the gas-phase dissociative ionization e⁻ + MeCHO → CH2CHO + H⁺ + 2 e⁻, parent molecule: acetaldehyde by B2GP-PLYP-D3(BJ)//ωB97X-D3(BJ) (remark: this method's mean absolute error is over its lab check's limit) => 0 K thermochemical threshold energy 17.59 eV
amorphous InGaZnO4 (cooled at 270 K/ps), O atom (bonded to 2 Ga and 1 Zn; 2.95 Å from the defect) at an O vacancy holding two H (charge 0; as two H on metals; the missing O was bonded to 2 Ga and 1 Zn; nearest metals Zn at 1.8 Å, Ga at 2.0 Å, Ga at 2.2 Å, In at 3.6 Å and Zn at 3.7 Å) by HSE06 on r2SCAN geometries (remark: such values missed their lab check; a learned potential made the glass; includes a lasting rearrangement of the glass) => C_Q (e²qQ/h) of ¹⁷O -5.21 MHz
amorphous mixed oxide of indium, gallium and zinc in the atomic proportions 3:1:2, O atom (bonded to 3 In at 2.03 to 2.12 Å), sample 3, generated by quenching, no defect introduced by LAK on r2SCAN geometries (remark: such values missed their lab check; a learned potential made the glass) => C_Q (e²qQ/h) of ¹⁷O 5.78 MHz
A-La2O3, vacant O site, charge +1, spin 1/2, on the O site with 6 La at a mean 2.73 Å, about D3d symmetry, nucleus: La with 6 O at 2.30 to 2.72 Å, with the most spin, mean of 6 alike by PBEsol on HSE06 geometries (remark: the isotropic part lacks core polarization) => ¹³⁹La Fermi contact hyperfine coupling 140 MHz, lanthanum-139 axial hyperfine parameter b (with A∥ = a + 2b) 20.8 MHz